Calculated properties

compound; case; method; remark; result
SiMe3(NEt2) adsorbed on bare Ru(0001); associative (non-dissociative) adsorption at 0.99 nm⁻²; r²SCAN+rVV10; this method missed its lab check; ΔE_ads (negative means binding) -1.35 eV
W(CO)6 on clean Ge(100)-p(2×2) with buckled dimers; associative (non-dissociative) adsorption at 0.78 nm⁻²; ωB97M-V//r²SCAN+rVV10; "the same calculation in r2SCAN+rVV10 missed its lab check; at best metastable, as a reacted form is lower in r2SCAN+rVV10"; ΔE_ads (negative means binding) -0.60 eV
Me2O adsorbed on α-cristobalite SiO2(101) with 4.9 single silanols per nm²; coverage 0.61 per nm², intact; ωB97M-V//r²SCAN+rVV10; the same calculation in r2SCAN+rVV10 missed its lab check; ΔE_ads (negative means binding) -0.66 eV
acetic acid adsorbed on W(110), with half a layer of O in threefold hollows (2×1); associative (non-dissociative) adsorption at 0.88 nm⁻²; rev-vdW-DF2; not checked against measurements; ΔE_ads (negative means binding) -1.15 eV
O2 on Si-terminated tetragonal MoSi2(112) with 7.3 preadsorbed O atoms per nm²; in-plane cell area 1.24 nm²; optB88-vdW//rev-vdW-DF2; "the same calculation in rev-vdW-DF2 missed its lab check on clean surfaces; the surface itself rearranges; the layer rearranges into a lower form than its reference; an adsorbed state may be short-lived; it may split as it lands; the layer has a lower arrangement that the search missed; may include a further rebuilding of the surface"; binding energy to the surface (negative if bound) -3.80 eV
SiF3I on the Si-terminated (111) surface of C54-phase TiSi2; -; r²SCAN+rVV10//rev-vdW-DF2; the same calculation in rev-vdW-DF2 missed its lab check; "binding energy to the surface (negative if bound) -0.34 eV; formation energy (gas-phase reference states: HF, SiH4, HI, H2) -5.08 eV"
CF4 adsorbed on β-Si3N4(0001) with 6.0 F and 6.0 NH per nm²; coverage 0.67 per nm², intact; rev-vdW-DF2//r²SCAN+rVV10; not checked against measurements; ΔE_ads (negative means binding) -0.19 eV
adsorbed H2O2 on an isolated S-deficient MoS2 monolayer, one out of every 16 upper-face S atoms being absent; associative (non-dissociative) adsorption at 0.72 nm⁻²; HSE06-D3//r²SCAN+rVV10; "not checked against measurements; at best metastable, as a reacted form is lower in r2SCAN+rVV10"; ΔE_ads (negative means binding) -0.27 eV